Calculated properties

| crystal | system | method | remark | net growth per cycle (GPC) of Ni at 400 °C [atoms/nm²] | net growth per cycle (GPC) of Si at 400 °C [atoms/nm²] |
|---|---|---|---|---|---|
| thermal ALD of NiSi on Ni/Si-terminated NiSi(111) from NiCp(NO), then SiCl4, then H2 | doses: 10 Pa for 2 s then 100 Pa for 10 s then 100 Pa for 10 s, with 5 s purges | a mean-field microkinetic model on r2SCAN+rVV10//rev-vdW-DF2 (worse than guessing on published processes) | this model missed its lab check; the model has no sink for the precursor's carbon, so any that stays limits growth; saturation is unsure, as dense layers rebuild the surface; self-limited growth, off the film's composition, with solid C favoured | 1.1 | 0.00 |
| thermal ALD of Ni2Si on Ni-terminated δ-Ni2Si(100) (axes b < a < c) from Ni(tmeda)Cl2, then SiH2Cl2 | doses: 10 Pa for 2 s then 100 Pa for 10 s, with 5 s purges, tmeda: tetramethylethylenediamine | a mean-field microkinetic model on optB88-vdW//rev-vdW-DF2 (worse than guessing on published processes) | this model missed its lab check; growth from the precursor alone may be false; the model has no sink for the precursor's carbon, so any that stays limits growth; some by-products' volatility is assumed; saturation is unsure, as dense layers rebuild the surface; unlimited, CVD-like growth from an endless supply of gas, off the film's composition, with solid C favoured; the amount may depend on the film's assumed reach | 44 | 88 |
| thermal atomic layer deposition of NiSi₂ on the silicon-terminated (111) surface of NiSi₂ from Ni(1,4-diisopropyl-1,4-diazabutadiene)2 followed by Si₂H₆ | doses: 10 Pa for 2 s then 100 Pa for 10 s, with 5 s purges, iPr-dad: 1,4-diisopropyl-1,4-diazabutadiene | a mean-field microkinetic model on optB88-vdW//rev-vdW-DF2 (worse than guessing on published processes) | this model missed its lab check; growth from the precursor alone may be false; the model has no sink for the precursor's carbon, so any that stays limits growth; unlimited, CVD-like growth from an endless supply of gas, with solid C favoured | 1.3 | 2.5 |